rSCAN run on SnGeSeTe, sheet, uniaxial strain of +0.8% in the sheet plane, transverse to the shortest primitive vector (remark: doubtful) finished: CBM depth below vacuum = 3.21 eV
DFT (PBE) run on MoW2S5Se, sheet, -0.5% uniaxial strain along the shortest lattice vector (remark: doubtful) finished: CBM depth below vacuum = 4.01 eV
DFT (PBE) run on Bi2SbAsSe3Te3, sheet (remark: doubtful) finished: CBM depth below vacuum = 4.70 eV
DFT (PBEsol) run on ordered HfS0.5Se1.5, sheet finished: CBM depth below vacuum = 5.12 eV
r2SCAN meta-GGA run on BiSbSeTe2, sheet, -3% uniaxial strain along the shortest lattice vector finished: CBM depth below vacuum = 4.15 eV
HSE06@PBE run on stannous oxide, sheet finished: CBM depth below vacuum = 2.72 eV
PBEsol+D3(BJ) run on Sn3CaO4, sheet (remark: doubtful) finished: CBM depth below vacuum = 2.69 eV
HSE06@PBE run on ordered SnS0.5Se0.5, sheet finished: CBM depth below vacuum = 3.19 eV